Simulation summary

crystal & space group & method & result \\
\hline
Ni$_{9}$ZnSn$_{2}$ & P4/mmm & DFT (r2SCAN) & smallest nickel–nickel separation d$_{min}$ 2.48 Å; nearest-neighbour Ni–Zn distance 2.48 Å; nearest-neighbour Ni–Sn distance 2.59 Å \\
YMnGe$_{2}$ & Cmmm & DFT (r2SCAN) & smallest germanium–germanium separation d$_{min}$ 2.45 Å; nearest-neighbour Mn–Ge distance 2.55 Å; nearest-neighbour Y–Ge distance 2.82 Å \\
NbFeGe & P-62m & DFT (r2SCAN) & nearest-neighbour Fe–Ge distance 2.43 Å; nearest-neighbour Nb–Ge distance 2.66 Å \\
ZrHTeCl & R3m & r²SCAN+rVV10 & nearest-neighbour Zr–H distance 2.10 Å; nearest-neighbour Zr–Cl distance 2.71 Å; nearest-neighbour H–Te distance 2.88 Å \\
Cs2BaMnBr6 & Fm-3m & r²SCAN+U+rVV10 & nearest-neighbour Mn–Br distance 2.67 Å; nearest-neighbour Ba–Br distance 3.09 Å; nearest-neighbour Cs–Br distance 4.08 Å \\
V$_{12}$Al$_{3}$As & Pmmm & DFT (r2SCAN) & smallest vanadium–vanadium separation d$_{min}$ 2.35 Å; nearest-neighbour V–As distance 2.64 Å; nearest-neighbour V–Al distance 2.66 Å \\
TlAgMg$_{2}$F$_{6}$ & Fm-3m & DFT (r2SCAN) & nearest-neighbour Mg–F distance 2.00 Å; nearest-neighbour Ag–F distance 2.83 Å; nearest-neighbour Tl–F distance 2.83 Å \\
RuIr6Cu & P4/mmm & DFT (r2SCAN) & smallest iridium–iridium separation d$_{min}$ 2.68 Å; nearest-neighbour Ru–Ir distance 2.68 Å; nearest-neighbour Ir–Cu distance 2.70 Å \\
Ba$_{2}$NiAgZn$_{6}$ & Fm-3m & DFT (r2SCAN) & nearest-neighbour Ni–Zn distance 2.31 Å; nearest-neighbour Ag–Zn distance 2.54 Å; nearest-neighbour Ba–Zn distance 3.43 Å \\
CsBe2SbBr8 & R-3 & r²SCAN+rVV10 & nearest-neighbour Be–Br distance 2.09 Å; nearest-neighbour Sb–Br distance 2.82 Å; nearest-neighbour Cs–Br distance 3.79 Å \\
Ba$_{3}$CaPt$_{8}$ & R3m & DFT (r2SCAN) & smallest platinum–platinum separation d$_{min}$ 2.74 Å; nearest-neighbour Ba–Pt distance 3.21 Å; nearest-neighbour Ca–Pt distance 3.21 Å \\
ScZr2Zn & Immm & DFT (r2SCAN) & nearest-neighbour Zr–Zn distance 2.82 Å; nearest-neighbour Sc–Zn distance 2.94 Å \\
Cs2UB2O7 & C2/c & DFT (r2SCAN) & nearest-neighbour B–O distance 1.35 Å; nearest-neighbour U–O distance 1.85 Å; nearest-neighbour Cs–O distance 3.01 Å \\
Ba5MgIn4 & P4/mmm & DFT (r2SCAN) & nearest-neighbour Ba–In distance 3.66 Å; nearest-neighbour Ba–Mg distance 3.83 Å \\
C28H24Co2N6O12 & P-1 & r²SCAN+rVV10 & nearest-neighbour H–O distance 0.96 Å; nearest-neighbour N–H distance 1.02 Å; nearest-neighbour H–C distance 1.08 Å; nearest-neighbour C–O distance 1.22 Å; nearest-neighbour N–C distance 1.34 Å; smallest carbon–carbon separation d$_{min}$ 1.39 Å \\
InSeF & C2/m & r²SCAN+rVV10 & nearest-neighbour In–F distance 2.12 Å; nearest-neighbour In–Se distance 2.64 Å \\